DFT results

Q: What does DFT (PBEsol) give for an O vacancy in a stack of monoclinic HfO₂(001) sandwiched between TaN(001) electrodes (2.0 angstrom from the electrode's outer atomic plane at interface no. 1, bonding partners 2 Hf and 1 Ta, 7.5×10¹³ per square centimetre) (remark: one site in one model; the defect moves or rebonds away from this site; not checked against measurements)?
A: The formation energy with EF at the electrode Fermi level, relative to O₂ molecules is 4.90 eV, the ΔE_scav for O from this site to an interstitial position in the bulk-like part of the electrode (< 0 favourable) is 2.80 eV, the O scavenging energy, site to pre-existing electrode N vacancy (negative if favorable) is 2.17 eV and the interface segregation energy of O from this site, nearer interface (negative if favourable) is -1.19 eV.

Task: estimate the LAK result for H_i in an m-ZrO₂(010) stack with TiN(001) electrodes on both sides (electrode side of interface 2, 3.6 Å from the interface, 9.2×10¹³ /cm²) (remark: one site in one model; not checked against measurements).
Answer: formation energy with EF at the electrode Fermi level, relative to H₂ molecules 2.37 eV

Task: estimate the r2SCAN meta-GGA result for Cl substituting for O in a stack of amorphous HfO₂ sandwiched between TiN(001) electrodes, with 5.2 nm⁻² of excess O (9.6 angstrom from the electrode's outer atomic plane at interface no. 1, inside non-crystalline HfO₂, bonding partners 4 Hf, 8.6×10¹³ per square centimetre) (remark: one site in one model; not checked against measurements).
Answer: defect formation energy, EF set by the metal electrode, μ from the total energies of the Cl₂ and O₂ molecules 4.11 eV

Task: estimate the r2SCAN meta-GGA result for substitutional La at the Hf site in an amorphous HfO₂ stack between Ti₃AlC(001) electrodes (2.7 angstrom from the electrode's outer atomic plane at interface no. 1, bonding partners 1 Al and 5 O, 7.2×10¹³ per square centimetre) (remark: one site in one model; not checked against measurements).
Answer: ΔE_form (Fermi level of the electrode, dhcp La and hcp Hf reference phases) -0.80 eV

Task: estimate the DFT (PBEsol) result for O interstitial in a metal–insulator–metal stack of amorphous HfO₂ with W(110) electrodes (electrode side of interface 1, 3.4 Å from the interface, 8.8×10¹³ /cm²) (remark: one site in one model; includes a wider rearrangement of the stack; not checked against measurements).
Answer: formation energy with EF at the electrode Fermi level, relative to O₂ molecules -0.09 eV

Task: estimate the DFT (PBEsol) result for interstitial H in a stack of orthorhombic Hf0.5Zr0.5O2 between TiN(111) electrodes (1.8 Å from the outermost electrode layer at interface 1, areal density 6.3×10¹³ cm⁻²) (remark: one site in one model; not checked against measurements).
Answer: formation energy with EF at the electrode Fermi level, relative to H₂ molecules -0.94 eV

Task: estimate the r2SCAN meta-GGA result for an O vacancy in a stack of amorphous Al₂O₃ sandwiched between Mo(110) electrodes, with an excess of 6.2 O per nm² (3.9 angstrom from the electrode's outer atomic plane at interface no. 2, inside non-crystalline Al₂O₃, bonding partners 3 Al, 8.9×10¹³ per square centimetre) (remark: one site in one model; includes a wider rearrangement of the stack; not checked against measurements).
Answer: formation energy with EF at the electrode Fermi level, relative to O₂ molecules 5.64 eV, ΔE_scav for O from this site to an interstitial position in the bulk-like part of the electrode (< 0 favourable) 4.50 eV and interface segregation energy of O from this site, nearer interface (negative if favourable) 1.53 eV